Relaxed structures from a DFT study of the asymmetric 48.9° grain boundary (1 -4 0)/(-10 -2 7) (Σ51) in L12 Al3Li

They can include metastable forms and reference structures, such as a clean host or a free molecule. Learned potentials proposed many of the starting structures, and made any amorphous part.

A form of the boundary (276 Al and 92 Li atoms), relaxed in r2SCAN:
368
Lattice="12.0028 0 -0.0055 0 16.4963 0.0086 1.1699 -1.1348 30.7003" pbc="T T T"
Al 6.001 0 0
Al 10.004 0.023 0.002
Al 7.973 8.257 0.002
Li 3.977 1.935 0.477
Li 8.022 1.942 0.486
Li 12.006 1.944 0.491
Al 2.003 10.18 0.478
Al 5.999 10.185 0.468
Al 9.99 10.179 0.474
Al 1.999 3.881 0.977
Al 5.998 3.872 0.954
Al 10.015 3.88 0.977
Al 3.999 12.117 0.953
Al 8 12.12 0.959
Al 11.997 12.116 0.961
Li 12.011 5.816 1.45
Al 6.006 14.071 1.446
Li 3.994 5.835 1.465
Li 8.01 5.823 1.463
Al 1.992 14.074 1.46
Al 9.994 14.079 1.462
Al 2.015 7.773 1.941
Al 10.004 7.756 1.926
Al 4 16.011 1.933
Al 8.006 16.021 1.938
Al 5.995 7.77 1.954
Al 11.988 16.014 1.962
Al 5.992 1.444 2.408
Li 4.02 9.703 2.448
Li 7.98 9.689 2.426
Li 11.992 9.675 2.389
Al 1.973 1.456 2.469
Al 10.022 1.466 2.493
Al 3.979 3.385 2.912
Al 8.011 3.383 2.898
Al 12.021 3.393 2.923
Al 2.023 11.605 2.879
Al 6.009 11.611 2.891
Al 9.967 11.635 2.908
Al 5.992 5.32 3.344
Li 11.99 13.547 3.315
Li 4.022 13.561 3.329
Al 2.013 5.348 3.397
Al 10.028 5.325 3.393
Li 8.001 13.579 3.351
Al 3.95 7.314 3.933
Al 8.025 7.281 3.895
Al 12.029 7.279 3.851
Al 2.006 15.513 3.885
Al 6.017 15.527 3.87
Al 9.925 15.526 3.938
Li 3.913 0.953 4.363
Li 8.03 1.001 4.41
Al 9.948 9.217 4.357
Al 2.054 9.255 4.393
Al 6.002 9.252 4.436
Li 12.001 1.004 4.482
Al 12.004 11.121 4.736
Al 5.988 2.889 4.768
Al 2.007 2.93 4.932
Al 10.038 2.95 4.927
Al 8.013 11.115 4.888
Al 4.026 11.175 4.92
Li 8.026 4.87 5.211
Li 12.094 4.875 5.242
Al 2.035 13.108 5.218
Al 6.07 13.118 5.221
Li 3.923 4.904 5.31
Al 9.903 13.105 5.346
Al 5.984 6.779 5.604
Al 11.963 14.958 5.611
Al 10.083 6.785 5.739
Al 4.062 14.926 5.765
Al 2.002 6.879 5.942
Al 7.965 15.101 5.931
Al 5.866 0.558 6.142
Al 11.974 8.784 6.153
Li 7.936 8.558 6.548
Li 1.943 0.303 6.649
Al 4.032 2.552 6.747
Li 4.116 8.753 6.727
Al 10.061 10.691 6.747
Li 10.093 0.596 6.829
Al 8.02 2.632 6.805
Al 2.033 10.829 6.795
Al 6.044 10.851 6.903
Al 12.002 2.696 6.981
Al 6.009 4.383 6.992
Al 12.003 12.641 7.023
Al 1.903 4.558 7.428
Al 7.962 12.765 7.374
Al 11.104 5.282 7.695
Al 5.204 13.441 7.726
Li 2.402 13.692 8.019
Li 8.291 5.428 8.109
Al 7.471 0.308 8.17
Al 5.914 6.984 8.167
Al 12.062 15.195 8.181
Al 1.457 8.561 8.276
Li 4.535 -0.057 8.52
Al 3.261 6.642 8.644
Li 10.533 8.189 8.628
Al 2.307 2.12 8.68
Al 8.37 10.29 8.7
Li 9.362 14.897 8.662
Al 9.924 3.164 8.832
Al 3.948 11.369 8.781
Al 5.863 9.54 9.344
Li 11.843 1.282 9.39
Al 5.183 4.721 9.408
Al 7.211 2.829 9.489
Li 1.231 11.093 9.532
Al 11.217 12.984 9.486
Al 0.673 6.249 9.577
Al 6.737 14.486 9.554
Al 7.938 7.708 9.804
Al 1.96 16.016 9.826
Al 8.599 12.57 10.094
Al 9.238 0.869 10.178
Li 2.573 4.355 10.164
Al 3.276 9.109 10.209
Al 9.98 5.722 10.25
Li 3.984 13.994 10.291
Al 4.528 2.334 10.465
Al 10.538 10.572 10.51
Al 11.254 15.465 10.738
Al 11.908 3.795 10.815
Li 5.234 7.194 10.766
Al 5.923 12.028 10.752
Li 6.556 0.447 10.894
Al 0.56 8.695 10.908
Al 7.273 5.253 11.081
Al 1.279 13.552 11.142
Al 1.884 1.891 11.337
Li 7.881 10.112 11.349
Al 2.587 6.745 11.513
Al 8.597 14.98 11.523
Li 9.223 3.316 11.577
Al 3.242 11.577 11.562
Al 3.918 -0.062 11.728
Al 9.93 8.155 11.734
Al 4.582 4.766 12.032
Al 5.236 9.639 12.14
Li 10.568 13.042 12.074
Al 11.226 1.398 12.155
Al 5.918 14.492 12.239
Li 11.921 6.247 12.266
Al 6.576 2.841 12.412
Al 0.582 11.101 12.406
Al 7.265 7.675 12.564
Li 1.257 15.96 12.602
Al 1.89 4.308 12.815
Al 7.892 12.548 12.782
Al 8.561 0.905 12.909
Li 2.568 9.162 12.928
Al 9.255 5.744 13.045
Al 3.265 14 13.068
Li 3.899 2.35 13.242
Al 9.915 10.599 13.227
Al 4.58 7.215 13.452
Li 5.251 12.067 13.545
Al 10.575 15.469 13.464
Al 11.234 3.812 13.562
Al 5.913 0.417 13.706
Al 11.916 8.667 13.707
Li 6.598 5.271 13.888
Al 0.6 13.517 13.879
Al 1.227 1.875 14.077
Al 7.246 10.112 14.057
Al 1.907 6.728 14.241
Li 7.902 14.965 14.236
Al 8.573 3.326 14.368
Al 2.592 11.576 14.363
Al 3.248 -0.076 14.506
Li 9.249 8.165 14.503
Al 3.905 4.788 14.732
Al 9.907 13.024 14.728
Li 10.568 1.393 14.891
Al 4.581 9.64 14.88
Al 11.243 6.233 15.013
Al 5.248 14.482 15.026
Al 5.918 2.845 15.162
Li 11.932 11.085 15.164
Al 12.581 -0.559 15.345
Al 6.579 7.689 15.351
Li 1.227 4.292 15.537
Al 7.24 12.533 15.54
Al 7.911 0.896 15.675
Al 1.916 9.145 15.688
Al 8.578 5.738 15.821
Li 2.591 13.985 15.81
Al 3.252 2.353 15.973
Al 9.254 10.589 15.969
Li 3.91 7.213 16.198
Al 9.91 15.454 16.195
Al 10.567 3.801 16.339
Al 4.586 12.052 16.333
Li 5.257 0.413 16.465
Al 11.252 8.65 16.46
Al 5.913 5.266 16.644
Al 11.932 13.503 16.625
Al 12.558 1.86 16.822
Li 6.56 10.106 16.814
Al 1.242 6.711 16.994
Al 7.245 14.96 16.996
Al 1.925 11.565 17.14
Al 2.584 -0.091 17.238
Li 7.908 3.311 17.156
Al 8.579 8.162 17.249
Al 3.243 4.779 17.474
Li 9.259 13.028 17.46
Al 9.894 1.377 17.634
Al 3.904 9.633 17.656
Li 10.59 6.216 17.773
Al 4.598 14.473 17.792
Al 5.267 2.829 17.919
Al 11.269 11.07 17.886
Li 11.901 -0.582 18.1
Al 5.894 7.703 18.138
Al 12.577 4.277 18.295
Al 6.583 12.537 18.289
Li 1.238 9.131 18.436
Al 7.241 0.886 18.462
Al 1.932 13.979 18.547
Li 2.591 2.336 18.627
Al 7.923 5.739 18.561
Al 8.576 10.612 18.67
Al 3.229 7.222 18.968
Al 9.241 15.439 18.973
Al 9.917 3.8 19.14
Li 3.936 12.062 19.125
Al 4.561 0.398 19.179
Al 10.571 8.633 19.188
Li 5.278 5.265 19.352
Al 11.275 13.486 19.365
Al 11.88 1.825 19.559
Al 5.886 10.124 19.621
Al 12.598 6.683 19.793
Li 6.603 14.931 19.808
Al 7.236 3.35 19.949
Li 7.925 8.184 19.935
Al 1.25 11.583 19.886
Al 1.904 -0.087 19.963
Al 2.621 4.806 20.192
Al 8.631 13.043 20.237
Li 9.174 1.384 20.411
Al 9.883 6.269 20.492
Al 3.179 9.655 20.451
Li 10.585 11.022 20.537
Al 3.921 14.509 20.524
Al 4.56 2.807 20.607
Al 11.198 -0.638 20.875
Al 5.221 7.67 20.898
Al 6.422 0.891 21.147
Al 12.486 9.129 21.124
Al 1.942 2.394 21.216
Li 11.928 4.285 21.169
Al 5.948 12.549 21.212
Al 7.975 10.656 21.293
Li 1.316 14.096 21.312
Al 7.296 5.837 21.357
Al 9.211 4.008 21.921
Al 3.234 12.213 21.87
Li 3.797 0.48 22.039
Al 4.789 5.088 22.002
Al 10.851 13.257 22.021
Li 2.626 7.189 22.074
Al 9.898 8.735 22.058
Li 8.623 15.435 22.182
Al 11.702 6.817 22.425
Al 1.096 0.183 22.52
Al 7.244 8.394 22.535
Al 5.688 15.069 22.532
Li 4.867 9.949 22.593
Li 10.756 1.686 22.683
Al 7.954 1.937 22.976
Al 2.055 10.096 23.006
Al 5.196 2.613 23.327
Al 11.256 10.819 23.274
Al 1.156 2.736 23.678
Al 7.15 10.995 23.709
Al 1.157 12.681 23.72
Al 7.115 4.527 23.799
Al 11.126 4.549 23.906
Al 5.139 12.746 23.897
Li 3.066 14.782 23.873
Al 3.098 4.687 23.954
Li 9.042 6.624 23.974
Al 9.127 12.826 23.955
Li 11.216 15.075 24.053
Li 5.222 6.82 24.154
Al 1.185 6.593 24.548
Al 7.293 14.82 24.559
Al 5.193 0.276 24.77
Al 11.157 8.498 24.759
Al 9.097 0.451 24.936
Al 3.076 8.593 24.963
Al 1.195 0.42 25.09
Al 7.175 8.598 25.097
Al 3.255 2.272 25.355
Li 9.236 10.474 25.391
Al 7.089 2.259 25.48
Al 11.124 2.269 25.484
Li 1.064 10.503 25.459
Li 5.133 10.508 25.49
Al 9.133 4.203 25.781
Al 5.146 4.262 25.813
Al 3.12 12.428 25.775
Al 11.152 12.447 25.77
Al 7.171 12.489 25.933
Al 1.154 4.256 25.965
Li 1.158 14.373 26.219
Al 7.157 6.126 26.265
Al 11.104 6.122 26.308
Al 3.21 6.161 26.345
Li 5.129 14.376 26.291
Li 9.246 14.425 26.339
Al 3.234 -0.149 26.764
Al 7.142 -0.149 26.832
Al 11.153 -0.136 26.816
Al 5.134 8.097 26.807
Al 9.209 8.064 26.768
Al 1.129 8.098 26.85
Al 11.145 10.03 27.304
Al 3.131 10.053 27.308
Li 1.169 1.83 27.387
Li 5.158 1.799 27.351
Li 9.137 1.817 27.372
Al 7.166 10.058 27.358
Al 3.191 3.743 27.793
Al 7.15 3.766 27.811
Al 11.136 3.772 27.822
Al 1.138 11.985 27.778
Al 5.148 11.995 27.803
Al 9.18 11.992 27.789
Al 3.137 13.912 28.208
Al 11.186 13.922 28.232
Li 1.167 5.703 28.312
Li 5.178 5.688 28.276
Li 9.139 5.674 28.253
Al 7.167 13.934 28.293
Al 1.171 -0.636 28.74
Al 7.164 7.608 28.748
Al 5.152 -0.644 28.763
Al 9.158 -0.633 28.769
Al 3.155 7.622 28.775
Al 11.144 7.605 28.761
Al 3.165 1.299 29.24
Al 11.166 1.304 29.241
Li 9.165 9.543 29.236
Li 5.149 9.555 29.238
Al 7.153 1.306 29.255
Li 1.148 9.562 29.252
Al 1.162 3.261 29.74
Al 5.158 3.257 29.742
Al 9.16 3.26 29.748
Al 3.144 11.498 29.724
Al 7.161 11.505 29.747
Al 11.16 11.496 29.724
Al 3.168 5.199 30.228
Al 7.16 5.193 30.234
Al 11.156 5.198 30.224
Li 1.152 13.433 30.21
Li 5.137 13.436 30.215
Li 9.182 13.443 30.224
Al 1.17 7.113 30.7
Al 5.186 7.12 30.699
Al 3.155 15.354 30.699

A form of the boundary (276 Al and 92 Li atoms), relaxed in r2SCAN:
368
Lattice="12.0028 0 -0.0075 0 16.4963 0.0001 1.12 -1.1106 30.7243" pbc="T T T"
Al 6.001 0 0
Al 9.998 0.007 0.001
Al 0 8.248 0
Al 7.966 8.242 0
Al 4.017 8.254 0.001
Al 1.986 16.49 0
Li 3.976 1.934 0.486
Li 8.02 1.942 0.491
Li 12.005 1.945 0.493
Al 2.005 10.18 0.478
Al 6 10.184 0.471
Al 9.986 10.178 0.467
Al 1.998 3.881 0.984
Al 5.996 3.87 0.962
Al 10.011 3.882 0.98
Al 4.004 12.117 0.951
Al 7.997 12.121 0.953
Al 11.995 12.114 0.95
Al 6.006 14.071 1.437
Li 3.993 5.833 1.469
Li 8.005 5.823 1.466
Li 12.011 5.819 1.454
Al 1.998 14.073 1.459
Al 9.989 14.077 1.452
Al 9.998 7.754 1.926
Al 4.004 16.007 1.931
Al 8.004 16.02 1.938
Al 2.015 7.774 1.95
Al 5.994 7.768 1.955
Al 11.982 16.012 1.961
Al 5.992 1.44 2.416
Li 7.974 9.691 2.431
Li 11.988 9.671 2.386
Al 1.971 1.449 2.474
Al 10.019 1.47 2.49
Li 4.019 9.703 2.451
Al 3.976 3.382 2.923
Al 8.007 3.382 2.904
Al 12.019 3.394 2.926
Al 2.021 11.601 2.876
Al 6.009 11.618 2.901
Al 9.966 11.628 2.89
Al 5.985 5.322 3.349
Li 11.988 13.54 3.294
Li 4.032 13.555 3.337
Al 2.011 5.344 3.406
Al 10.024 5.325 3.397
Li 7.992 13.575 3.353
Al 3.949 7.309 3.938
Al 8.016 7.28 3.899
Al 12.024 7.278 3.86
Al 2.013 15.507 3.885
Al 6.018 15.516 3.869
Al 9.927 15.538 3.918
Li 3.914 0.948 4.368
Li 8.033 0.995 4.417
Al 5.99 9.247 4.444
Al 9.941 9.217 4.353
Al 2.046 9.252 4.4
Li 11.996 1.004 4.483
Al 11.999 11.117 4.72
Al 5.987 2.887 4.78
Al 2.005 2.923 4.945
Al 10.032 2.951 4.929
Al 8.005 11.114 4.891
Al 4.006 11.173 4.919
Li 8.016 4.87 5.214
Li 12.086 4.87 5.248
Al 2.027 13.096 5.207
Li 3.918 4.896 5.325
Al 6.081 13.123 5.263
Al 9.921 13.095 5.282
Al 5.979 6.777 5.616
Al 11.97 14.944 5.577
Al 10.07 6.786 5.742
Al 4.043 14.936 5.761
Al 1.991 6.875 5.944
Al 7.992 15.096 5.924
Al 5.878 0.54 6.136
Al 11.962 8.789 6.161
Li 7.914 8.582 6.56
Li 1.902 0.302 6.65
Li 4.096 8.754 6.724
Al 10.054 10.684 6.743
Li 10.052 0.586 6.827
Al 4.034 2.537 6.767
Al 8.016 2.644 6.818
Al 2.015 10.838 6.801
Al 5.999 10.86 6.888
Al 11.978 2.687 6.986
Al 6.002 4.383 7.008
Al 11.972 12.642 7.008
Li 8.005 12.735 7.35
Al 1.883 4.554 7.436
Al 11.089 5.281 7.699
Al 5.162 13.468 7.731
Li 2.332 13.731 8.017
Li 8.284 5.458 8.098
Al 11.908 15.255 8.143
Al 7.4 0.348 8.218
Al 5.892 6.994 8.178
Al 1.439 8.565 8.285
Li 4.467 -0.056 8.507
Al 3.237 6.645 8.647
Li 10.527 8.196 8.639
Al 2.283 2.113 8.684
Al 8.393 10.272 8.737
Al 9.28 14.955 8.67
Al 9.901 3.177 8.847
Al 3.921 11.388 8.789
Al 5.849 9.566 9.338
Li 11.816 1.313 9.417
Al 5.154 4.728 9.417
Al 7.19 2.853 9.503
Li 1.192 11.108 9.533
Al 11.144 13.002 9.461
Al 0.652 6.249 9.585
Al 6.674 14.517 9.579
Al 7.924 7.729 9.805
Al 1.872 16 9.82
Al 8.563 12.583 10.101
Al 9.208 0.884 10.195
Li 2.545 4.352 10.172
Al 3.257 9.121 10.213
Al 9.957 5.735 10.258
Li 3.914 14 10.297
Al 4.499 2.337 10.468
Al 10.522 10.575 10.534
Al 11.879 3.803 10.834
Li 5.212 7.208 10.77
Al 5.891 12.043 10.757
Al 11.227 15.469 10.77
Li 6.516 0.469 10.927
Al 0.54 8.699 10.918
Al 7.244 5.266 11.085
Al 1.24 13.556 11.146
Al 1.854 1.885 11.341
Li 7.852 10.115 11.372
Al 2.565 6.749 11.52
Al 8.565 14.991 11.537
Li 9.195 3.334 11.595
Al 3.21 11.583 11.576
Al 3.881 -0.054 11.741
Al 9.909 8.157 11.755
Al 4.556 4.774 12.042
Li 10.544 13.041 12.074
Al 11.195 1.401 12.17
Al 5.209 9.645 12.153
Al 5.888 14.496 12.248
Li 11.9 6.251 12.277
Al 6.546 2.849 12.426
Al 0.562 11.103 12.42
Al 7.241 7.683 12.572
Li 1.235 15.96 12.62
Al 1.863 4.309 12.825
Al 7.864 12.56 12.78
Al 8.531 0.912 12.926
Li 2.541 9.161 12.94
Al 9.23 5.753 13.054
Al 3.237 14.001 13.083
Al 9.888 10.604 13.242
Li 3.869 2.354 13.254
Al 4.555 7.222 13.459
Al 10.545 15.476 13.475
Al 11.208 3.82 13.576
Li 5.227 12.073 13.557
Al 5.875 0.42 13.715
Al 11.891 8.672 13.721
Li 6.57 5.28 13.895
Al 0.572 13.524 13.886
Al 1.202 1.876 14.09
Al 7.217 10.118 14.071
Al 1.88 6.729 14.251
Li 7.864 14.97 14.252
Al 8.547 3.34 14.378
Al 2.564 11.58 14.374
Al 3.22 -0.07 14.522
Li 9.222 8.169 14.521
Al 3.878 4.79 14.746
Al 9.875 13.028 14.732
Li 10.542 1.398 14.899
Al 4.55 9.641 14.894
Al 11.218 6.237 15.024
Al 5.212 14.484 15.035
Al 5.897 2.848 15.167
Li 11.902 11.093 15.174
Al 12.553 -0.555 15.355
Al 6.552 7.693 15.363
Li 1.202 4.293 15.551
Al 7.207 12.538 15.558
Al 7.891 0.902 15.69
Al 1.886 9.149 15.701
Al 8.554 5.745 15.831
Li 2.562 13.988 15.826
Al 3.228 2.358 15.993
Al 9.226 10.596 15.979
Li 3.881 7.217 16.204
Al 9.883 15.456 16.203
Al 4.557 12.046 16.347
Al 10.54 3.806 16.351
Li 5.24 0.416 16.473
Al 11.224 8.657 16.474
Al 11.901 13.51 16.635
Al 5.887 5.268 16.654
Al 12.532 1.862 16.839
Li 6.533 10.106 16.83
Al 1.212 6.714 17.004
Al 7.229 14.966 17.01
Al 1.896 11.566 17.149
Al 2.559 -0.09 17.25
Li 7.877 3.313 17.168
Al 8.548 8.164 17.266
Al 3.216 4.782 17.483
Li 9.234 13.032 17.471
Al 9.867 1.385 17.642
Al 3.874 9.633 17.671
Li 10.563 6.225 17.785
Al 4.572 14.474 17.799
Al 5.24 2.826 17.945
Al 11.24 11.077 17.9
Li 11.868 -0.574 18.105
Al 5.863 7.703 18.153
Al 12.542 4.283 18.305
Al 6.557 12.537 18.299
Li 1.204 9.135 18.448
Al 7.216 0.89 18.477
Al 7.895 5.741 18.572
Al 1.909 13.985 18.555
Li 2.56 2.345 18.651
Al 8.548 10.612 18.683
Al 3.195 7.229 18.97
Al 9.222 15.44 18.984
Al 9.893 3.803 19.149
Li 3.909 12.052 19.13
Al 4.538 0.395 19.188
Al 10.539 8.637 19.205
Li 5.251 5.271 19.353
Al 11.25 13.501 19.384
Al 11.864 1.83 19.579
Al 5.86 10.12 19.64
Al 12.564 6.687 19.807
Li 6.588 14.917 19.799
Al 1.225 11.583 19.891
Al 1.876 -0.083 19.955
Al 7.213 3.343 19.968
Li 7.892 8.178 19.955
Al 2.581 4.811 20.191
Al 8.605 13.049 20.257
Li 9.19 1.386 20.428
Al 9.847 6.265 20.512
Al 3.147 9.651 20.467
Al 3.896 14.502 20.53
Al 4.541 2.803 20.624
Li 10.558 11.034 20.553
Al 11.232 -0.614 20.905
Al 5.179 7.657 20.92
Al 6.43 0.869 21.146
Al 12.451 9.137 21.14
Li 11.911 4.278 21.192
Al 5.913 12.533 21.222
Al 1.959 2.384 21.264
Al 7.949 10.658 21.308
Li 1.287 14.073 21.308
Al 7.255 5.82 21.387
Al 9.182 3.998 21.936
Al 3.202 12.209 21.878
Al 4.71 5.114 21.988
Al 10.821 13.273 22.041
Al 3.824 0.431 22.055
Li 2.577 7.19 22.086
Al 9.866 8.741 22.078
Li 8.636 15.442 22.218
Al 11.665 6.821 22.441
Al 7.211 8.392 22.547
Al 5.703 15.038 22.507
Al 1.196 0.131 22.582
Li 4.819 9.928 22.627
Li 10.772 1.655 22.708
Al 7.942 1.918 22.994
Al 2.015 10.105 23.027
Al 11.221 10.832 23.289
Li 5.098 2.651 23.375
Al 1.131 2.744 23.717
Al 7.101 11.003 23.717
Al 1.125 12.699 23.739
Al 7.105 4.526 23.837
Al 11.089 4.548 23.924
Al 5.088 12.742 23.907
Li 3.052 14.8 23.898
Al 3.05 4.702 23.982
Li 9.007 6.632 24.001
Al 9.07 12.849 23.958
Li 11.201 15.084 24.075
Li 5.19 6.804 24.165
Al 1.142 6.597 24.564
Al 7.226 14.846 24.589
Al 5.111 0.29 24.801
Al 11.113 8.511 24.781
Al 9.061 0.45 24.964
Al 3.034 8.6 24.983
Al 1.133 0.442 25.148
Al 7.125 8.609 25.109
Al 3.182 2.291 25.443
Li 9.186 10.49 25.4
Al 7.023 2.263 25.462
Al 11.077 2.29 25.518
Li 1.017 10.516 25.477
Li 5.088 10.516 25.511
Al 9.098 4.213 25.806
Al 5.098 4.272 25.834
Al 3.072 12.435 25.796
Al 11.099 12.463 25.78
Al 7.117 12.499 25.945
Al 1.105 4.269 26.005
Li 1.108 14.382 26.242
Al 7.114 6.139 26.281
Al 11.058 6.134 26.325
Li 5.071 14.391 26.308
Al 3.162 6.169 26.372
Li 9.19 14.438 26.357
Al 3.177 -0.152 26.808
Al 11.09 -0.121 26.84
Al 5.088 8.106 26.826
Al 9.155 8.077 26.787
Al 7.086 -0.13 26.856
Al 1.079 8.108 26.865
Al 11.092 10.042 27.319
Al 3.08 10.061 27.328
Li 1.115 1.846 27.431
Li 5.112 1.811 27.372
Li 9.072 1.831 27.388
Al 7.119 10.064 27.376
Al 3.138 3.758 27.835
Al 7.095 3.768 27.824
Al 11.082 3.785 27.849
Al 1.085 11.992 27.799
Al 5.096 12.004 27.821
Al 9.128 12.004 27.802
Al 3.085 13.916 28.235
Li 1.116 5.715 28.339
Li 5.13 5.695 28.294
Li 9.085 5.683 28.274
Al 7.112 13.946 28.309
Al 11.132 13.937 28.251
Al 1.122 -0.626 28.764
Al 5.1 -0.634 28.787
Al 9.099 -0.621 28.794
Al 3.105 7.632 28.799
Al 7.11 7.618 28.77
Al 11.089 7.612 28.775
Al 3.114 1.309 29.273
Al 7.098 1.315 29.288
Al 11.105 1.313 29.266
Li 1.093 9.567 29.271
Li 5.099 9.563 29.259
Li 9.11 9.553 29.256
Al 3.092 11.504 29.745
Al 11.106 11.505 29.741
Al 1.109 3.272 29.775
Al 5.107 3.265 29.772
Al 9.099 3.269 29.774
Al 7.108 11.516 29.763
Al 11.098 5.206 30.247
Li 5.083 13.444 30.234
Li 13.101 13.441 30.224
Li 9.127 13.452 30.239
Al 3.118 5.208 30.258
Al 7.104 5.202 30.254
